compound  space group  case  method  result
Fe5Hf  #216  (001)-plane biaxial strain: +1%  r2SCAN  N(E) within ~0.2 eV of E_F 0.365 states/eV per atom; degree of spin polarisation around E_F -23.98 %; maximum local spin moment 3.056 Bohr magnetons; M_orb for the most magnetic atomic species 0.044 Bohr magnetons; E_strained − E_unstrained 2.440 meV atom⁻¹; avg. in-plane stress (+ = tension) 2.837 GPa
β-Nb2C  P-31m  -  r²SCAN-L  N(E) within ~0.2 eV of E_F 0.433 states/eV per atom
Pd3PtMg2  #65  ε_biax = +2.25% in the (001) plane, all other strains zero  HSE06  N(E) within ~0.2 eV of E_F 0.285 states/eV per atom; E_strained − E_unstrained 12.46 meV atom⁻¹; avg. in-plane stress (+ = tension) 5.444 GPa
Fe5ZrMn4  #123  under 6 GPa  WC  N(E) within ~0.2 eV of E_F 1.330 states/eV per atom; degree of spin polarisation around E_F 36.00 %; maximum local spin moment 2.060 Bohr magnetons
D022 InPd3  -  (001)-plane biaxial strain: -3%  LDA  N(E) within ~0.2 eV of E_F 0.565 states/eV per atom; average electron speed at the Fermi level 5.205 10⁵ m/s
Al4Ga3Ba2Ge  #115  (001)-plane biaxial strain: +4.5%  vdW-DF-cx  N(E) within ~0.2 eV of E_F 0.326 states/eV per atom
Ag5Si  P-62m  -  mBEEF  N(E) within ~0.2 eV of E_F 0.335 states/eV per atom
Ni2Pt2W  #12  -  LDA  N(E) within ~0.2 eV of E_F 0.791 states/eV per atom